MoCrSr₂O₆ [C2/m], (111) face, outermost layer 2 O, subsurface O, from the bulk band edges by r2SCAN+U => ionisation energy 4.53 eV
CaB4O7 [Pmn21], (100) surface, ending in CaO over B, from the bulk band edges by r²SCAN => ionisation energy 5.65 eV
defect chalcopyrite ZnGa2Te4 [I-4], (110) surface, ending in half a plane of GaTe2 over Te, from the bulk band edges by r2SCAN+rVV10 => ionisation energy 5.66 eV
Ba₃P₂ [Ia-3], (111) face, outermost layer 3 Ba, subsurface 3 Ba and 3 Ba, from the bulk band edges by r2SCAN+rVV10 => ionisation energy 2.49 eV
W₂NdKO₈ [C2/m], (110) face, outermost layer O, subsurface O and KNdO₂, from the bulk band edges by r²SCAN (remark: 4f levels left out) => ionisation energy 6.48 eV
CoSm₂BaO₅ [Immm], (013) face, outermost layer O, subsurface O and Sm, from the bulk band edges by r2SCAN+U (remark: 4f levels left out) => ionisation energy 4.03 eV
NbSr₂N₃ [C2/c], (10-1) face, outermost layer SrNb, subsurface N, from the bulk band edges by HSE => ionisation energy 3.28 eV
In₂Ca₃As₄ [Pnnm], (100) face, outermost layer half a plane of Ca, subsurface In, from the bulk band edges by r2SCAN+rVV10 => ionisation energy 3.62 eV
BiTl₃Cl₆ [P4₂/m], (001) face, outermost layer 2 Cl, subsurface Tl₃BiCl₂, from the bulk band edges by HSE => ionisation energy 7.30 eV
NbTaO₄ [C2/m], (110) face, outermost layer O, subsurface O and Ta, from the bulk band edges by r²SCAN => ionisation energy 3.66 eV
MnSiF₆ [R-3], (10-14) face, outermost layer F, subsurface F and MnSiF₂, from the bulk band edges by HSE => ionisation energy 9.31 eV
CuSO₄ [Pnma], (011) face, outermost layer half a plane of CuO₂, subsurface O, from the bulk band edges by r²SCAN => ionisation energy 7.64 eV
Au₂NiF₈ [P2₁/c], (010) face, outermost layer F, subsurface AuF₂ (out of AuF₃), F (out of AuF₃) and Ni, from the bulk band edges by HSE => ionisation energy 10.27 eV
NdCl₃O₁₂ [P6₃/m], (11-20) face, outermost layer O, subsurface 2 O, half a plane of Cl₂O₂, 2 O, Cl, 2 O and Cl, from the bulk band edges by HSE (remark: 4f levels left out) => ionisation energy 10.23 eV
CdMgSe₂ [R3m], (10-14) face, outermost layer half a plane of MgCd, subsurface 2 Se, from the bulk band edges by r2SCAN+rVV10 => ionisation energy 6.50 eV
InIr₂Nb₂Sb [I-42d], (101) face, outermost layer half a plane of Ir, subsurface NbSb, from the bulk band edges by HSE => ionisation energy 4.51 eV
MgSrSi [Pnma], (100) face, outermost layer Sr, subsurface Mg, from the bulk band edges by r²SCAN => ionisation energy 1.81 eV
Mo₂MnF₁₂ [P-1], (001) face, outermost layer F, subsurface F and F, from the bulk band edges by HSE => ionisation energy 8.08 eV
Ru₃Zr₂Sb₂ [R3m], (01-15) face, outermost layer Sb, subsurface Ru, from the bulk band edges by r²SCAN => ionisation energy 4.13 eV
Zn₂HgMgS₄ [I-42m], (110) face, outermost layer MgHgS₂, subsurface Zn₂S₂, from the bulk band edges by HSE => ionisation energy 6.60 eV
BiScS3 [P21/m], (10-2) surface, ending in S (out of ScS) over BiS, Sc (out of ScS) and S, from the bulk band edges by r2SCAN+rVV10 => ionisation energy 6.11 eV
AgSn₂P₃O₁₂ [R-3c], (10-14) face, outermost layer O, subsurface O and Sn, from the bulk band edges by r²SCAN => ionisation energy 7.37 eV
CrVO4-type FePO₄, (010) face, outermost layer half a plane of Fe, subsurface 2 O, from the bulk band edges by HSE => ionisation energy 9.92 eV
AlLuO₃ [Imma], (130) face, outermost layer half a plane of LuO, subsurface O, from the bulk band edges by HSE => ionisation energy 6.84 eV
orthorhombic MgSiN₂ [Pna2₁], (110) face, outermost layer MgN, subsurface Mg, from the bulk band edges by HSE => ionisation energy 5.64 eV
Cu3PSe4 [I-42m], (101) surface, ending in half a plane of Cu over Se and Cu, from the bulk band edges by r²SCAN => ionisation energy 4.63 eV
Cr₂S₃O₁₂ [R-3], (10-14) face, outermost layer O, subsurface CrO₂, from the bulk band edges by HSE => ionisation energy 8.52 eV
VTa₂F₁₂ [P-1], (010) face, outermost layer half a plane of F, subsurface Ta, half a plane of F and V, from the bulk band edges by HSE => ionisation energy 6.81 eV
Au₂PtMgO₄ [P2/m], (001) face, outermost layer 2 O, subsurface MgPt, from the bulk band edges by HSE => ionisation energy 8.13 eV
PdCs₂H₄ [P4₂/mnm], (100) face, outermost layer H, subsurface Cs₂PdH₂, from the bulk band edges by HSE => ionisation energy 5.30 eV
Li₂SeO₄·H₂O [P2₁], (10-1) face, outermost layer H, subsurface H, half a plane of O and LiO, from the bulk band edges by HSE => ionisation energy 8.04 eV
CsNiCl3 [P63/mmc], (21-30) surface, ending in Cl over Cl, Cs and Cl, from the bulk band edges by r2SCAN+U+rVV10 => ionisation energy 7.00 eV